DFT results

InAgAu2Pd in P3m1 | r2SCAN+rVV10 | density of states N(E) averaged over approximately E_F ± 0.2 eV 0.328 states/eV per atom
AlCuSr2 in R3m | DFT-PBEsol | density of states N(E) averaged over approximately E_F ± 0.2 eV 0.972 states/eV per atom | Hill-averaged shear modulus G_H 6.14 GPa | E_Hill 16.75 GPa | elastic constant C11 35.22 GPa | elastic constant C12 21.12 GPa | elastic constant C13 14.36 GPa
Al2PtHf6 in P-62m, under 8 GPa pressure | DFT-PBEsol | density of states N(E) averaged over approximately E_F ± 0.2 eV 0.838 states/eV per atom
AlInPd2 in Fm-3m | rev-vdW-DF2 | density of states N(E) averaged over approximately E_F ± 0.2 eV 0.332 states/eV per atom | mean Fermi speed 10.44 10⁵ m/s
In2Cu2Co in P3m1, under 16 GPa pressure | DFT (r2SCAN) | density of states N(E) averaged over approximately E_F ± 0.2 eV 0.481 states/eV per atom | maximum local spin moment 1.348 μB
Cu5S4Te in R3m | hybrid DFT (HSE06) | density of states N(E) averaged over approximately E_F ± 0.2 eV 0.597 states/eV per atom
Cu2LaP2 in P-3m1 | LDA+SOC | density of states N(E) averaged over approximately E_F ± 0.2 eV 0.589 states/eV per atom
Ag2CdSc in P4mm | hybrid DFT (HSE06) | density of states N(E) averaged over approximately E_F ± 0.2 eV 0.436 states/eV per atom | mean Fermi speed 5.609 10⁵ m/s
Heusler GaMnCo2 | r2SCAN+SOC | density of states N(E) averaged over approximately E_F ± 0.2 eV 0.672 states/eV per atom | maximum local spin moment 3.038 μB | largest magnitude of the atomic orbital moment μ_L 0.012 μB [experiment: ordered moment = 3 μB (L21, for Mn)]
ZnSrSi in P63/mmc | DFT (r2SCAN) | density of states N(E) averaged over approximately E_F ± 0.2 eV 0.178 states/eV per atom | direction-averaged Drude plasma frequency 1.732 eV | free-carrier plasma energy in the ab plane 2.020 eV | free-carrier plasma energy in the c direction 0.916 eV | orientationally averaged ρλ figure of merit 73.56 10⁻¹⁶ Ω m² | basal-plane ρλ 57.01 10⁻¹⁶ Ω m²
2Ha-TaSe2, sheared by +2.25% between the [1-100] and [0001] axes | r2SCAN+D3(BJ)-ATM | density of states N(E) averaged over approximately E_F ± 0.2 eV 0.783 states/eV per atom | strain energy per atom 0.287 meV/atom | shearing stress 0.180 GPa
Sn4Cu3 in C2/m | hybrid DFT (HSE06) | density of states N(E) averaged over approximately E_F ± 0.2 eV 0.334 states/eV per atom | Hill-averaged shear modulus G_H 28.38 GPa | E_Hill 75.38 GPa | Poisson's ratio (Voigt–Reuss–Hill average) 0.328 | polycrystalline P-wave velocity 3.783 km s⁻¹ | transverse sound velocity v_t of the polycrystalline aggregate 1.913 km s⁻¹
Heusler InPd2Hf | hybrid DFT (HSE06) | density of states N(E) averaged over approximately E_F ± 0.2 eV 0.458 states/eV per atom | mean Fermi speed 5.721 10⁵ m/s
Nb4Rh in R-3m | r2SCAN+SOC | density of states N(E) averaged over approximately E_F ± 0.2 eV 0.796 states/eV per atom
Zr2Ta3Sc in P-62m, lattice fixed to that of ScHf3Zr2 | DFT (LDA) | density of states N(E) averaged over approximately E_F ± 0.2 eV 1.392 states/eV per atom
AlCoIrTi in F-43m | WC (remark: doubtful: the average over energy may be far from the value at the Fermi level itself, and can even change the other way) | density of states N(E) averaged over approximately E_F ± 0.2 eV 0.374 states/eV per atom | electron spin polarization in an energy window around E_F 78.15 %
Al2PtNi in I-4m2, lattice fixed to that of NiCuAl2 | rVV10 | density of states N(E) averaged over approximately E_F ± 0.2 eV 0.257 states/eV per atom | mean Fermi speed 7.433 10⁵ m/s | maximum local spin moment 0.000 μB
AlTi in Pm-3m, lattice fixed to that of FeAl | AM05 | density of states N(E) averaged over approximately E_F ± 0.2 eV 0.737 states/eV per atom | mean Fermi speed 3.648 10⁵ m/s
Cu3Hg2S5 in R3m | DFT (r2SCAN) | density of states N(E) averaged over approximately E_F ± 0.2 eV 0.643 states/eV per atom
TiMo3CN3 in Pm-3m | DFT-PBEsol | density of states N(E) averaged over approximately E_F ± 0.2 eV 0.558 states/eV per atom | Hill-averaged shear modulus G_H 134.6 GPa | E_Hill 357.5 GPa | elastic constant C11 729.7 GPa | elastic constant C12 156.3 GPa | elastic constant C44 76.67 GPa
Hf4RhZn in P4/mmm, +3% biaxial strain in the (001) plane, other dimensions held | optB88-vdW | density of states N(E) averaged over approximately E_F ± 0.2 eV 0.620 states/eV per atom
In2Ag3Ni in P2/m | DFT (r2SCAN) | density of states N(E) averaged over approximately E_F ± 0.2 eV 0.333 states/eV per atom | direction-averaged Drude plasma frequency 6.605 eV | orientationally averaged ρλ figure of merit 10.80 10⁻¹⁶ Ω m²
Al2Y6C in Fm-3m | optB88-vdW | density of states N(E) averaged over approximately E_F ± 0.2 eV 0.667 states/eV per atom
Co2CuAl in I4/mmm | PBEsol+SOC | density of states N(E) averaged over approximately E_F ± 0.2 eV 1.482 states/eV per atom | maximum local spin moment 1.066 μB | largest magnitude of the atomic orbital moment μ_L 0.085 μB
Zr4CN2 in I-4m2, on the lattice of Nb4CN2 | DFT-PBEsol | density of states N(E) averaged over approximately E_F ± 0.2 eV 0.591 states/eV per atom
L12 Ru3Nb in Pm-3m, under uniaxial strain of +2% in the [001] direction, other dimensions fixed | DFT (r2SCAN) | density of states N(E) averaged over approximately E_F ± 0.2 eV 1.072 states/eV per atom | mean Fermi speed 4.964 10⁵ m/s | strain energy per atom 6.935 meV/atom | uniaxial stress (tension positive) 7.593 GPa
Mo3Nb5 in P4/mmm | optB86b-vdW | density of states N(E) averaged over approximately E_F ± 0.2 eV 0.811 states/eV per atom
TiNiAl2 in Cmcm | DFT (r2SCAN) | density of states N(E) averaged over approximately E_F ± 0.2 eV 0.522 states/eV per atom | Hill-averaged shear modulus G_H 76.34 GPa | E_Hill 193.8 GPa | Poisson's ratio (Voigt–Reuss–Hill average) 0.269 | polycrystalline P-wave velocity 7.205 km s⁻¹ | transverse sound velocity v_t of the polycrystalline aggregate 4.048 km s⁻¹
PdZr8 in I4/mmm | BLYP | density of states N(E) averaged over approximately E_F ± 0.2 eV 1.504 states/eV per atom
PtSi in P4/nmm | HSE12s | density of states N(E) averaged over approximately E_F ± 0.2 eV 0.107 states/eV per atom
Ga2Ni3Ba in P6/mmm | DFT (r2SCAN) | density of states N(E) averaged over approximately E_F ± 0.2 eV 0.388 states/eV per atom | direction-averaged Drude plasma frequency 4.173 eV | free-carrier plasma energy in the ab plane 2.354 eV | free-carrier plasma energy in the c direction 6.415 eV | orientationally averaged ρλ figure of merit 18.06 10⁻¹⁶ Ω m² | basal-plane ρλ 42.12 10⁻¹⁶ Ω m²
GaTi2N in R3m | MVS | density of states N(E) averaged over approximately E_F ± 0.2 eV 0.429 states/eV per atom | mean Fermi speed 3.731 10⁵ m/s